DFT results

Formula; Space group; System; Functional; Result
trigonal Ga2AlP3; P3m1, #156; (0001)-plane biaxial strain: +1%; GFN1-xTB (tight binding); "energy difference ΔE with respect to the unstrained lattice 2.030 meV per atom; direction-averaged in-plane stress σip (positive for tension) 1.456 GPa"
9R-barium ruthenium trioxide; R-3m, #166; +1.8% shear, axes [1-100] and [11-20]; PET-OMat-S (machine-learned potential); "energy difference ΔE with respect to the unstrained lattice 0.634 meV per atom; τ 0.816 GPa"
trigonal ZrSn2S3Se3; P3m1, #156; (0001)-plane biaxial strain: +0.5%; rVV10; "energy difference ΔE with respect to the unstrained lattice 0.487 meV per atom; direction-averaged in-plane stress σip (positive for tension) 0.614 GPa"
Rb2SeCl4IBr; I4mm; +1.5% shear strain between [100] and [001]; PBEsol; "energy difference ΔE with respect to the unstrained lattice 0.170 meV per atom; τ 0.122 GPa"